DFT-r2SCAN run on orthorhombic MgNb2O6 [No. 60], T/K = 600 finished: cubic force at classical thermal amplitudes (% of harmonic) = 20, four-phonon scattering as a percentage of all scattering of heat-carrying phonons = 7, coherence contribution to lattice thermal conductivity in percent = 27
DFT-r2SCAN run on cubic O7Pd2Y2 [No. 227], T/K = 600 finished: cubic force at classical thermal amplitudes (% of harmonic) = 18, four-phonon scattering as a percentage of all scattering of heat-carrying phonons = 8, coherence contribution to lattice thermal conductivity in percent = 9
DFT-r2SCAN run on NaCaAsO4 [Pnma], at 600 K finished: cubic force at classical thermal amplitudes (% of harmonic) = 23, four-phonon scattering as a percentage of all scattering of heat-carrying phonons = 14, coherence contribution to lattice thermal conductivity in percent = 26
DFT-r2SCAN run on GeSi3 [P-4m2], at 600 K finished: cubic force at classical thermal amplitudes (% of harmonic) = 19, four-phonon scattering as a percentage of all scattering of heat-carrying phonons = 12, coherence contribution to lattice thermal conductivity in percent = 0.00
DFT-r2SCAN run on rhombohedral MoO12Sc6 [No. 148], T/K = 300 finished: cubic force at classical thermal amplitudes (% of harmonic) = 15, four-phonon scattering as a percentage of all scattering of heat-carrying phonons = 10, coherence contribution to lattice thermal conductivity in percent = 18
r²SCAN+U run on MnFe2F6 [P42/mnm], at 300 K finished: cubic force at classical thermal amplitudes (% of harmonic) = 24, four-phonon scattering as a percentage of all scattering of heat-carrying phonons = 14, coherence contribution to lattice thermal conductivity in percent = 10
DFT-r2SCAN run on orthorhombic CrGaS3 [No. 62], T/K = 300 finished: cubic force at classical thermal amplitudes (% of harmonic) = 16, four-phonon scattering as a percentage of all scattering of heat-carrying phonons = 5, coherence contribution to lattice thermal conductivity in percent = 1
DFT-r2SCAN run on monoclinic Ge2LaO7Sc [No. 5], T/K = 600 finished: cubic force at classical thermal amplitudes (% of harmonic) = 22, four-phonon scattering as a percentage of all scattering of heat-carrying phonons = 23, coherence contribution to lattice thermal conductivity in percent = 29
DFT-r2SCAN run on orthorhombic CuO2Pd [No. 53], T/K = 300 finished: cubic force at classical thermal amplitudes (% of harmonic) = 16, four-phonon scattering as a percentage of all scattering of heat-carrying phonons = 10, coherence contribution to lattice thermal conductivity in percent = 0.00
DFT-r2SCAN run on cubic NiSbTm [No. 216], T/K = 600 finished: cubic force at classical thermal amplitudes (% of harmonic) = 19, four-phonon scattering as a percentage of all scattering of heat-carrying phonons = 12, coherence contribution to lattice thermal conductivity in percent = 2
r²SCAN+rVV10 run on CsIn7S9 [Pmmn], at 300 K finished: cubic force at classical thermal amplitudes (% of harmonic) = 20, four-phonon scattering as a percentage of all scattering of heat-carrying phonons = 16, coherence contribution to lattice thermal conductivity in percent = 15
DFT-r2SCAN run on tetragonal Ga2GeSe [No. 122], T/K = 300 finished: cubic force at classical thermal amplitudes (% of harmonic) = 18, four-phonon scattering as a percentage of all scattering of heat-carrying phonons = 10, coherence contribution to lattice thermal conductivity in percent = 2
r²SCAN+rVV10 run on MgSe4Tm2 spinel, T/K = 300 finished: cubic force at classical thermal amplitudes (% of harmonic) = 20, four-phonon scattering as a percentage of all scattering of heat-carrying phonons = 10, coherence contribution to lattice thermal conductivity in percent = 4
DFT-r2SCAN run on MnRhTiSe4 [Cm], at 600 K finished: cubic force at classical thermal amplitudes (% of harmonic) = 30, four-phonon scattering as a percentage of all scattering of heat-carrying phonons = 8, coherence contribution to lattice thermal conductivity in percent = 27
DFT-r2SCAN run on trigonal CN2Nd2O2 [No. 164], T/K = 300 finished: cubic force at classical thermal amplitudes (% of harmonic) = 16, four-phonon scattering as a percentage of all scattering of heat-carrying phonons = 16, coherence contribution to lattice thermal conductivity in percent = 4
r²SCAN+U run on orthorhombic FeO3Sr2 [No. 71], T/K = 600 finished: cubic force at classical thermal amplitudes (% of harmonic) = 23, four-phonon scattering as a percentage of all scattering of heat-carrying phonons = 12, coherence contribution to lattice thermal conductivity in percent = 12
r²SCAN+rVV10 run on monoclinic I2OTa [No. 12], T/K = 600 finished: cubic force at classical thermal amplitudes (% of harmonic) = 23, four-phonon scattering as a percentage of all scattering of heat-carrying phonons = 17, coherence contribution to lattice thermal conductivity in percent = 2
r²SCAN+U run on monoclinic Ag2CuMnO4 [No. 10], T/K = 300 finished: cubic force at classical thermal amplitudes (% of harmonic) = 16, four-phonon scattering as a percentage of all scattering of heat-carrying phonons = 17, coherence contribution to lattice thermal conductivity in percent = 2
r²SCAN+rVV10 run on monoclinic AlTe2Y [No. 6], T/K = 300 finished: cubic force at classical thermal amplitudes (% of harmonic) = 18, four-phonon scattering as a percentage of all scattering of heat-carrying phonons = 8, coherence contribution to lattice thermal conductivity in percent = 1
r²SCAN+rVV10 run on monoclinic ordered BaAs0.5P0.5 [No. 8], T/K = 300 finished: cubic force at classical thermal amplitudes (% of harmonic) = 21, four-phonon scattering as a percentage of all scattering of heat-carrying phonons = 7, coherence contribution to lattice thermal conductivity in percent = 2
DFT-r2SCAN run on rhombohedral AsCuSSi [No. 160], T/K = 600 finished: cubic force at classical thermal amplitudes (% of harmonic) = 24, four-phonon scattering as a percentage of all scattering of heat-carrying phonons = 24, coherence contribution to lattice thermal conductivity in percent = 2
DFT-r2SCAN run on hexagonal BO9WY3 [No. 173], T/K = 300 finished: cubic force at classical thermal amplitudes (% of harmonic) = 14, four-phonon scattering as a percentage of all scattering of heat-carrying phonons = 6, coherence contribution to lattice thermal conductivity in percent = 20
r²SCAN+rVV10 run on orthorhombic CaP4Sr2 [No. 43], T/K = 300 finished: cubic force at classical thermal amplitudes (% of harmonic) = 20, four-phonon scattering as a percentage of all scattering of heat-carrying phonons = 10, coherence contribution to lattice thermal conductivity in percent = 8
DFT-r2SCAN run on orthorhombic Li2O5Si2 [No. 37], T/K = 600 finished: cubic force at classical thermal amplitudes (% of harmonic) = 20, four-phonon scattering as a percentage of all scattering of heat-carrying phonons = 24, coherence contribution to lattice thermal conductivity in percent = 23